Simulation summary

We ran vdW-DF2 on the (110) facet of tetragonal Hf₅Co₄Pd [P4/mmm, no. 123] (8.8 Å film) and found that its net magnetic moment is 0.09 μB/atom. When UPdGa [P-62m] is calculated with DFT-PBEsol, the net magnetic moment is 0.70 μB/atom. We ran DFT (LDA) on the (110) surface of Nb2CrMn [Fm-3m] (8.6 Å film) and found that its net magnetic moment is 0.33 μB/atom. We ran DFT-PBEsol on the (101) facet of tetragonal SrFe₂P₂ [I4/mmm, no. 139] (10.7 Å film) and found that its net magnetic moment is 0.25 μB/atom.